Simulation summary

Ir4Be3Si (space group I4/mmm), (211) surface; r²SCAN; surface energy 2.88 J m-2
hexagonal TaS2 (0001)/cubic YMg (100) interface; r2SCAN+rVV10; ideal work of separation (W_sep) 2.91 J m-2; minimum distance across the interface d_min 2.53 Å; work function of TaS2 minus that of YMg 3.10 eV
Fm-3m KCl(100) on P42/ncm AuI(001), fit 2; r2SCAN+rVV10; ideal work of separation (W_sep) 0.177 J m-2; minimum distance across the interface d_min 3.59 Å; interfacial dipole -0.177 eV
ML antimonene supported on HfN (100); r2SCAN+rVV10 with HSE06 band edges (remark: this method failed a lab check: a barrier's change between two contacts, against spectra); electron barrier height 0.632 eV; hole barrier height 0.837 eV
LuScO3 (space group R3c); r²SCAN; r2SCAN high-frequency relative permittivity 4.20
Fm-3m CaTe(100) on I4/mcm SrS2(112), fit 3; r2SCAN+rVV10 with HSE06 band edges; valence band offset of CaTe with respect to SrS2 0.454 eV; conduction band offset of CaTe with respect to SrS2 0.103 eV
monoclinic MoTe2 (001) on cubic LiCl (100); r2SCAN+rVV10 with HSE06 band edges (remark: this method failed a lab check: a barrier's change between two metals on one substrate); electron barrier height 4.74 eV; hole barrier height 3.15 eV
orthorhombic CaTiO3 (010)/cubic GaP (100) interface, coincidence cell 2; r2SCAN+rVV10; ideal work of separation (W_sep) 1.36 J m-2; minimum distance across the interface d_min 1.87 Å; interfacial dipole -0.324 eV
cubic HfO2 (110)/polar orthorhombic ZrO2 (110) interface; r2SCAN+rVV10; ideal work of separation (W_sep) 3.97 J m-2; minimum distance across the interface d_min 2.11 Å; interfacial dipole -0.0367 eV
B1 NdSb (100)/tetragonal SnO2 (100) interface; r2SCAN+rVV10; minimum distance across the interface d_min 2.37 Å; interfacial dipole -1.88 eV
monoclinic Ga2O3 (100)/chalcopyrite AgAlTe2 (103) interface; r2SCAN+rVV10 with HSE06 band edges; valence band offset of Ga2O3 with respect to AgAlTe2 -2.92 eV; conduction band offset of Ga2O3 with respect to AgAlTe2 -0.715 eV
Fm-3m Ag(110) on C2/m Ga2O3(100); r2SCAN+rVV10; minimum distance across the interface d_min 2.41 Å; interfacial dipole 0.0236 eV
cubic K2SiF6 (111)/cubic CdF2 (111) interface; r2SCAN+rVV10 with HSE06 band edges; valence band offset of K2SiF6 with respect to CdF2 -1.10 eV; conduction band offset of K2SiF6 with respect to CdF2 3.88 eV
La on top of amorphous Al2O3; r2SCAN with HSE06 band edges (remark: a learned potential made the glass; doubtful); hole barrier height 4.90 eV
rhombohedral Al6Ge5 (10-11)/orthorhombic Bi2SiO5 (100) interface; r2SCAN+rVV10; ideal work of separation (W_sep) 2.04 J m-2; minimum distance across the interface d_min 1.75 Å; interfacial dipole 0.624 eV
Pm-3m ZrRu(100) on Pmc21 AlGaN2(010) [wurtzite (10-10)]; r2SCAN+rVV10 with HSE06 band edges (remark: this method failed a lab check: a barrier's change between two metals on one substrate); electron barrier height 1.31 eV; hole barrier height 3.07 eV